Computed values

Compound, System, Functional, Remark, Result
"m-HfO₂ (110) slab in vacuum (P21/c, 8 cation layers)", "double-sided HCl adsorption, 1 per side per 38 Å² cell", r²SCAN+rVV10, not checked against measurements; sensitive to the arrangement of H; the k-mesh can miss a band edge, mean ionization potential (IP) of the top and bottom surfaces 8.06 eV; mean of the top- and bottom-surface EAs 3.50 eV; theoretical band gap (counting any surface states) 4.56 eV
a free-standing (010) film of 6 cation layers cut from monoclinic (P21/c) ZrO2, with 2 × (O added as a peroxide) on each face per 27 Å² cell, one-shot HSE06 on r²SCAN+rVV10 orbitals and geometries, not checked against measurements; the k-mesh can miss a band edge, mean ionization potential (IP) of the top and bottom surfaces 8.57 eV; mean of the top- and bottom-surface EAs 3.72 eV; theoretical band gap (counting any surface states) 4.85 eV
a free-standing (010) film of 12 cation layers cut from polar orthorhombic (Pca21) Hf0.5Zr0.5O2, "polar axis c, Hf and Zr in alternate planes, bare", one-shot HSE06 on r²SCAN+rVV10 orbitals and geometries, this method missed its lab check; the k-mesh can miss a band edge, "IP (bulk VBM, average of both sides) 8.38 eV"